CuGaTeSe [#25] was studied in r²SCAN, where its energy of formation equals -0.43 eV/atom. Within vdW-DF-cx, Sr2PtGa [#160] is found to have an energy of formation of -0.65 eV/atom. ScHfGaGe3 [#38] was studied in r²SCAN, where its energy of formation equals -0.54 eV/atom. Within r²SCAN, Mg2RuSi2 [#12] is found to have an energy of formation of -0.37 eV/atom. Within r²SCAN, InAlSe2 [#140] is found to have an energy of formation of -0.80 eV/atom. beta-MoB [Cmcm] was studied in r²SCAN, where its energy of formation equals -0.52 eV/atom. In experiments on MoB (phase not stated), the formation enthalpy is -88 kJ/mol, or -0.456 eV/atom. Within PBEsol, Mn2Co3Si [#194] is found to have an energy of formation of -0.18 eV/atom. AgCd2AlS4 [#31] was studied in r²SCAN, where its energy of formation equals -0.86 eV/atom. Ni5Zn2Sb [#65] was studied in r²SCAN, where its energy of formation equals -0.12 eV/atom. Within r²SCAN, Li2Ga7 [#8] is found to have an energy of formation of -0.23 eV/atom. Within r²SCAN, DyGa3 [#166] is found to have an energy of formation of -0.58 eV/atom. Within r²SCAN, Pb3GeO8 [#71] is found to have an energy of formation of -1.10 eV/atom. Tl2MoF6 [#164] was studied in r2SCAN+U, where its energy of formation equals -2.46 eV/atom. Within optB86b-vdW, La2N [#166] is found to have an energy of formation of -0.97 eV/atom. Fe6Ga2C [#123] was studied in r²SCAN, where its energy of formation equals -0.01 eV/atom. Within r²SCAN, Sc3GaO [Pm-3m] is found to have an energy of formation of -1.64 eV/atom. Within r2SCAN+rVV10, Ra2MnS3 [Pnma] is found to have an energy of formation of -1.95 eV/atom. Cu2SiS3 [#36] was studied in HSE06+D3, where its energy of formation equals -0.57 eV/atom. YAlGe [Cmcm] was studied in r²SCAN, where its energy of formation equals -0.72 eV/atom. Within r²SCAN, Fe8Co2Ge [#12] is found to have an energy of formation of -0.07 eV/atom. Within r²SCAN, YNi3Si2 [#74] is found to have an energy of formation of -0.72 eV/atom. Within r2SCAN+D4, Sb4SiSe4 [P-3m1] is found to have an energy of formation of -0.10 eV/atom. Within r²SCAN, S4N4 [#121] is found to have an energy of formation of 0.61 eV/atom. When S4N4 (P21/c) is measured, the formation enthalpy is 0.5962 eV/atom. RaAg2GeS4 [#23] was studied in r2SCAN+rVV10, where its energy of formation equals -0.91 eV/atom. Within HSE06, CaSc2O4 [#64] is found to have an energy of formation of -3.32 eV/atom. Within HSE06, KScTe2 [R-3m] is found to have an energy of formation of -1.45 eV/atom. Within r²SCAN, Hf3GeO8 [#121] is found to have an energy of formation of -3.30 eV/atom. Within r²SCAN, Ba7Bi3O2 [I4/mmm] is found to have an energy of formation of -1.70 eV/atom. Fe2Co2Al7 [#12] was studied in r²SCAN, where its energy of formation equals -0.30 eV/atom. YMoB4 [Pbam] was studied in r²SCAN, where its energy of formation equals -0.67 eV/atom. Within HSE06, Cs2SiH6 [#225] is found to have an energy of formation of -0.23 eV/atom. Within r2SCAN+rVV10, Ba4P2O [#64] is found to have an energy of formation of -1.72 eV/atom.